Calculations on MnTe (P63/mmc) (at 0.5 GPa) with DFT-PBE yield a magnetization M of 0.00 μ_B/atom.
With DFT-PBEsol, we obtain for CdCuO2 (P3m1) a magnetization M of 0.07 μ_B/atom.
Calculations on Ta₂CrC₃ (Immm, No. 71) (+2% biaxial strain in the (001) plane) with TPSS yield a magnetization M of 0.36 μ_B/atom.
Calculations on ZrCr₃N₄ (Cmmm, No. 65) with DFT-PBE (remark: not the ground state) yield a magnetization M of 1.02 μ_B/atom.